{"compound": "Cd2SeTe", "space_group": "P3m1", "system": "(11-20) surface, 6.7 Å film", "method": "HSE06@PBE", "CBM depth below vacuum [eV]": 3.71}
{"compound": "ordered MoSe1.75S0.25", "system": "freestanding sheet", "method": "PBEsol", "remark": "doubtful", "CBM depth below vacuum [eV]": 3.79}